DFT results

Calculations on Zn at the Pd position in Ca2PtPd (space group #123) (1 of 8 replaced) with DFT-r2SCAN yield a unit-cell parameter a of 4.921 Å, a unit-cell edge length c of 3.524 Å, a ⟨d⟩ from the doped site to its 8 NNs of 3.082 Å and a per-atom volume change ΔV/V0 of 0.758 %.
With DFT-r2SCAN, we obtain for Fe5Pt (space group #166) (remark: not the ground state) a unit-cell parameter a of 3.991 Å, a unit-cell edge length c of 19.95 Å, a theoretical density of 8.583 g cm⁻³, a nearest-neighbor distance averaged over all atoms of 2.388 Å and a shortest interatomic contact of 2.323 Å.
With DFT-r2SCAN, we obtain for Pt at the Co position in CoSn2 (cobalt distannide) (space group #140) (1 of 8 replaced) a unit-cell parameter a of 6.345 Å, a unit-cell edge length c of 5.477 Å, a ⟨d⟩ from the doped site to its 10 NNs of 2.802 Å and a per-atom volume change ΔV/V0 of 2.018 %.
With DFT-PBEsol, we obtain for Re at the Mn position in In2CuMnS4 (space group #121) (1 of 4 replaced) a unit-cell parameter a of 5.548 Å, a unit-cell edge length c of 11.45 Å, a ⟨d⟩ from the doped site to its 4 NNs of 2.234 Å and a per-atom volume change ΔV/V0 of 0.877 %.
With DFT-HSE06, we obtain for ordered Cs0.25Rb0.75Au (space group #166) a unit-cell parameter a of 6.002 Å, a unit-cell edge length c of 29.47 Å, a theoretical density of 6.380 g cm⁻³, a nearest-neighbor distance averaged over all atoms of 3.620 Å and a shortest interatomic contact of 3.606 Å.
Calculations on NbS (niobium(II) sulfide) (space group #164) with DFT-r2SCAN yield a unit-cell parameter a of 3.297 Å and a unit-cell edge length c of 6.633 Å.
With DFT-PBEsol, we obtain for CoRh2S4 (space group #227) a unit-cell parameter a of 9.515 Å. In the lab, it shows a = 9.71 Å (spinel).
With DFT-HSE06, we obtain for S at the O position in CsO (caesium peroxide) (space group #64) (1 of 16 replaced) a unit-cell parameter a of 7.648 Å, a unit-cell parameter b of 7.881 Å, a unit-cell edge length c of 7.307 Å, a mean dopant–nearest-neighbour distance of 1.670 Å and a per-atom volume change ΔV/V0 of 3.807 %.
Calculations on Cl at the C position (next to 3 Ti and 3 V) in Ti4VAl2C3 (space group #166) (1 of 12 replaced) with DFT-r2SCAN yield a unit-cell parameter a of 3.064 Å, a unit-cell edge length c of 48.20 Å, a ⟨d⟩ from the doped site to its 6 NNs of 2.306 Å and a per-atom volume change ΔV/V0 of 2.178 %.
With DFT-r2SCAN, we obtain for Sb at the Ge position (site 3 of 3) in Si6Ge5Sn (space group #115) (1 of 20 replaced) a unit-cell parameter a of 3.988 Å, a unit-cell edge length c of 16.91 Å, a ⟨d⟩ from the doped site to its 4 NNs of 2.674 Å and a per-atom volume change ΔV/V0 of 0.935 %.
Calculations on Se substituting for Te in AgGaSTe (space group I212121) (1 in 8) with DFT-r2SCAN yield a unit-cell parameter a of 5.849 Å, a unit-cell parameter b of 6.254 Å, a unit-cell edge length c of 11.10 Å, a ⟨d⟩ from the doped site to its 4 NNs of 2.555 Å and a per-atom volume change ΔV/V0 of -1.396 %.
Calculations on Si at the Al position in Hf4AlGe7 (space group #5) (1 of 4 replaced) with DFT-r2SCAN yield a unit-cell parameter a of 5.328 Å, a unit-cell parameter b of 5.325 Å, a unit-cell edge length c of 15.16 Å, a ⟨d⟩ from the doped site to its 12 NNs of 2.963 Å and a per-atom volume change ΔV/V0 of -0.077 %.